DFT results

PBEsol predicts that Y2MgS3 [I4/mmm] has an E_form of -1.90 eV atom⁻¹.